Simulation summary

crystal & space group & case & functional & remark & result \\
\hline
Ag3AuC4N4S4 & Pm & - & PBEsol & - & mass per unit volume 3.925 g/cm³; mean NN distance 1.528 Å; cell parameter a 6.989 Å; b-axis length 4.040 Å; c lattice constant 11.28 Å; conventional unit-cell parameter β 91.16 degrees \\
AlPS4 & I-4, no. 82 & - & PBEsol & without LO-TO splitting & top zone-centre optical mode 542 1/cm \\
ordered In0.25Ga0.25Al0.5N & R-3m, no. 166 & at 5 GPa & PBEsol & - & mean atomic volume 9.4 A^3/atom \\
ZnSiO3 ilmenite & - & uniaxial strain ε = -2.25% along [1-100] & r2SCANh & - & computed smallest direct gap 5.892 eV \\
Pt3CoFe2 & P2/m, no. 10 & - & PBEsol+SOC & - & magnetic moment 1.49 μ_B/atom \\
PdMoNb & P4/nmm, no. 129 & -2% biaxial strain parallel to (001) & HSE06 & - & density of electronic states g(E) within roughly 0.2 eV on either side of the Fermi level 0.468 states/eV per atom; strain-induced change in total energy 13.79 meV/atom; mean in-plane stress σ_∥ (positive = tensile) -6.837 GPa \\
LaCuSi & P63/mmc & on the lattice of LaZnSi & HSE06 & without LO-TO splitting & top zone-centre optical mode 270 1/cm \\
BeZn3SeTe3 & R3m & - & PET-MAD-S 1.6+D3(BJ) (machine-learned potential) & - & E_form -0.55 eV per atom \\
Ta10CoIr & C2/m & - & LDA+SOC & - & density of electronic states g(E) within roughly 0.4 eV on either side of the Fermi level 0.798 states/eV per atom; max. atomic spin moment m_s 0.427 μ_B; magnitude of the largest atomic orbital magnetic moment 0.067 μ_B \\
TeS2 & R-3m, no. 166 & -1% biaxial strain parallel to (0001) & LDA & - & strain-induced change in total energy 1.675 meV/atom; mean in-plane stress σ_∥ (positive = tensile) -1.166 GPa \\
ordered Cs0.25Rb0.75Br2 & Cm, no. 8 & - & r2SCAN & - & E_form -1.48 eV per atom \\
Sn2InCu6Rh3 & C2/m, no. 12 & - & WC & - & density of electronic states g(E) within roughly 0.4 eV on either side of the Fermi level 0.378 states/eV per atom \\